{"compound": "Mo3Al", "space_group": "Pm-3n, cubic", "system": "nickel impurity atoms dissolved, rich limits set by the pure elements or spontaneous vacancies, ignoring other compounds", "method": "RPBE on r2SCAN geometries", "remark": "the same calculation in r2SCAN missed its lab check; this route is in doubt", "equilibrium E_a for Mo-vacancy-assisted diffusion from the ground-state site, Mo-rich [eV]": 6.17, "equilibrium activation energy Q for diffusion via Mo vacancies in the Al-rich limit, measured from its lowest-energy site [eV]": 4.98}
{"compound": "MoP", "space_group": "P-6m2, hexagonal", "system": "beryllium impurity atoms dissolved, rich limits set by the pure elements or spontaneous vacancies, ignoring other compounds", "method": "r2SCAN meta-GGA", "remark": "this method missed its lab check; this route is in doubt", "equilibrium E_a for Mo-vacancy-assisted diffusion from the ground-state site, Mo-rich [eV]": 8.46, "equilibrium activation energy Q for diffusion via Mo vacancies in the P-rich limit, measured from its lowest-energy site [eV]": 4.65}